* CoAcH6 [R-3m, rhombohedral]: r2SCAN shifted to the HSE06 gap onset of direct absorption at 1 per μm 3.64 eV, calculated onset above band gap 0.05 eV, onset of direct absorption at 10 per μm 4.15 eV, direct absorption at 589 nm 0.00 per μm, efficiency of an ideal solar cell 0.5 μm thick by direct absorption 0.7 %
* V6CrSb3O24 [R3, rhombohedral]: r2SCAN+U shifted to the HSE06 gap onset of direct absorption at 1 per μm 3.67 eV, calculated onset above band gap 0.21 eV, onset of direct absorption at 10 per μm 4.48 eV, direct absorption at 589 nm 0.00 per μm, efficiency of an ideal solar cell 0.5 μm thick by direct absorption 0.7 %
* ilmenite cadmium titanium oxide [R-3, rhombohedral]: r2SCAN shifted to the HSE06 gap onset of direct absorption at 1 per μm 4.76 eV, calculated onset above band gap 0.10 eV, onset of direct absorption at 10 per μm 5.01 eV, direct absorption at 589 nm 0.00 per μm, efficiency of an ideal solar cell 0.5 μm thick by direct absorption 0.0 %
* SrK2Br4 [Pbam, orthorhombic]: r2SCAN+rVV10 shifted to the HSE06 gap onset of direct absorption at 1 per μm 5.67 eV, calculated onset above band gap 0.09 eV, onset of direct absorption at 10 per μm 6.58 eV, direct absorption at 589 nm 0.00 per μm, efficiency of an ideal solar cell 0.5 μm thick by direct absorption 0.0 %
* Rb2CoAgH6 [P-3m1]: r2SCAN shifted to the HSE06 gap onset of direct absorption at 1 per μm 3.64 eV, calculated onset above band gap 0.08 eV, onset of direct absorption at 10 per μm 4.09 eV, direct absorption at 589 nm 0.00 per μm, efficiency of an ideal solar cell 0.5 μm thick by direct absorption 0.8 %
* ordered Rb0.5Na0.5TlI2 [P2/m, monoclinic]: r2SCAN+rVV10 shifted to the HSE06 gap onset of direct absorption at 1 per μm 3.86 eV, calculated onset above band gap 0.40 eV, onset of direct absorption at 10 per μm 4.47 eV, direct absorption at 589 nm 0.00 per μm, efficiency of an ideal solar cell 0.5 μm thick by direct absorption 0.6 %
* BaMnS2O8 [P321, trigonal]: r2SCAN+U shifted to the HSE06 gap onset of direct absorption at 1 per μm 7.50 eV, calculated onset above band gap 1.09 eV, onset of direct absorption at 10 per μm 7.88 eV, direct absorption at 589 nm 0.00 per μm, efficiency of an ideal solar cell 0.5 μm thick by direct absorption 0.0 %
* AgIn(SeO4)2 [R-3]: r2SCAN shifted to the HSE06 gap onset of direct absorption at 1 per μm 4.65 eV, calculated onset above band gap 0.93 eV, onset of direct absorption at 10 per μm 5.49 eV, direct absorption at 589 nm 0.00 per μm, efficiency of an ideal solar cell 0.5 μm thick by direct absorption 0.0 %
* Pb2SrBr6 [R-3m, rhombohedral]: r2SCAN+rVV10 shifted to the HSE06 gap onset of direct absorption at 1 per μm 3.89 eV, calculated onset above band gap 0.55 eV, onset of direct absorption at 10 per μm 4.52 eV, direct absorption at 589 nm 0.00 per μm, efficiency of an ideal solar cell 0.5 μm thick by direct absorption 0.5 %
* LaY2ScSe6 [R3]: r2SCAN+rVV10 shifted to the HSE06 gap onset of direct absorption at 1 per μm 2.96 eV, calculated onset above band gap 0.25 eV, onset of direct absorption at 10 per μm 3.06 eV, direct absorption at 589 nm 0.00 per μm, efficiency of an ideal solar cell 0.5 μm thick by direct absorption 4.7 %
* C8H8B2F4 [P21/c, monoclinic]: r2SCAN+rVV10 shifted to the HSE06 gap onset of direct absorption at 1 per μm 3.90 eV, calculated onset above band gap 0.01 eV, onset of direct absorption at 10 per μm 4.02 eV, direct absorption at 589 nm 0.00 per μm, efficiency of an ideal solar cell 0.5 μm thick by direct absorption 0.1 %
* C22H18N2O4 [P-1, triclinic]: r2SCAN+rVV10 shifted to the HSE06 gap onset of direct absorption at 1 per μm 3.72 eV, calculated onset above band gap 0.23 eV, onset of direct absorption at 10 per μm 3.90 eV, direct absorption at 589 nm 0.00 per μm, efficiency of an ideal solar cell 0.5 μm thick by direct absorption 0.4 %